Simulation summary

When RuLa3 (Pnma) is calculated with r²SCAN+SOC, the density of states within about 0.4 eV of the Fermi level is 1.050 states/eV per atom.
When InPtRh2 (P4/mmm) is calculated with AM05, the density of states within about 0.4 eV of the Fermi level is 0.965 states/eV per atom.
We ran DFT-HSE06 on Mg2RhSn (P63/mmc) (remark: doubtful) and found that its density of states within about 0.4 eV of the Fermi level is 0.302 states/eV per atom.
When Zr2VCoCu2 (C2/m) is calculated with AM05, the density of states within about 0.4 eV of the Fermi level is 1.074 states/eV per atom and the energy of mixing from Zr2VCo3 and Zr2VCu3 in the R-3m structure is 18.70 meV/atom.
When TaCa3O6 (R-3) is calculated with DFT-PBEsol, the density of states within about 0.4 eV of the Fermi level is 0.967 states/eV per atom.
We ran PBEsol+SOC on Nb replacing U (NbU) (next to 2 Fe and 12 Si) in Fe2U3Si7 (P2/m) (1 in 6) (remark: doubtful) and found that its density of states within about 0.4 eV of the Fermi level is 1.213 states/eV per atom, its net spin moment of the cell is 4.498 μB, its largest spin moment on one atom is 1.108 μB and its largest orbital moment on one atom, in size is 1.518 μB.
We ran DFT-PBEsol on a neutral Ta vacancy in ZrTi2TaGe2 (P4mm) (24-atom cell) and found that its density of states within about 0.4 eV of the Fermi level is 0.797 states/eV per atom.
We ran DFT-r2SCAN on Al replacing Si (AlSi) in PbPt5Si (P4/mmm) (1 in 4) and found that its density of states within about 0.4 eV of the Fermi level is 0.278 states/eV per atom.
When a neutral Ir vacancy in HfIrGe (Pnma) (24-atom cell) is calculated with DFT-PBEsol, the density of states within about 0.4 eV of the Fermi level is 0.529 states/eV per atom.
When ZnPtBa (P63/mmc) is calculated with OFR2, the density of states within about 0.4 eV of the Fermi level is 0.433 states/eV per atom.
We ran HISS on Ag substituting for Si in Co3Si (P63/mmc) (1 in 6) (remark: doubtful: the cells may be in different spin or electronic states, so their differences needn't come from the stated change) and found that its density of states within about 0.4 eV of the Fermi level is 0.201 states/eV per atom.
When a neutral Ge monovacancy (VGe) in Si2GeSn (Imm2) (32-atom cell) is calculated with DFT-r2SCAN, the density of states within about 0.4 eV of the Fermi level is 0.191 states/eV per atom.